When ZrSnS4 [C2/m] is calculated with rVV10 (remark: doubtful: differences from other cells or methods may come from unequal k-meshes, smearings or other settings), the electron effective mass m* is 0.83 m₀. We ran DFT-PBEsol on the (010) surface of Sr2NiGe2 [C2/m] (8.6 Å film) and found that its surface energy σ is 0.9 J/m². We ran DFT-r2SCAN on V_Sn^{0} in Rh5Sn [Cmmm] (36 atoms/cell) and found that its average nearest-neighbor outward relaxation at the defect site is -0.072 Å and its displacement d_max of the most displaced host atom is 0.126 Å. When the (110) surface of ZnAl [P4/mmm] (7.9 Å film) is calculated with DFT-r2SCAN, the work function Φ is 4.6 eV. When v_Ti^{0} (site 1 of 2) in Ti2VMo5N4 [Pmm2] (24 atoms/cell) is calculated with DFT (LDA), the density of states within about 0.4 eV of the Fermi energy is 0.585 states/eV per atom. We ran rVV10 on ordered InSe0.75S0.25 [Pm] and found that its volume per atom is 30 A^3/atom. When CsK2I3 [P-3m1] is calculated with DFT-r2SCAN, the theoretical E_gap is 4.4 eV. We ran BEEF-vdW on V_Mg^{0} (site 3 of 3) in Mg5HfAu6 [P-1] (24 atoms/cell) and found that its density of states within about 0.4 eV of the Fermi energy is 0.408 states/eV per atom. When VMnCoPt [P-1] is calculated with MACE-MPA-0 (machine-learned potential), the volume per atom is 13 A^3/atom. When the chromium gallium carbide (11-20) surface [R-3m] (film thickness 4.3 Å) is calculated with DFT-HSE06 (remark: doubtful: it includes the strain energy of another functional's geometry), the surface energy σ is 2.1 J/m². When Y2ZrZn3 [P-3m1] is calculated with PET-OMAD-S (machine-learned potential), the bulk modulus K is 73 GPa. We ran DFT-HSE06 on Sn_As (site 2 of 5) in In4Al3P2As5 [P1] (substitution level 1/10) (remark: doubtful: it includes the strain energy of another functional's geometry) and found that its substitution energy is 2.1 eV.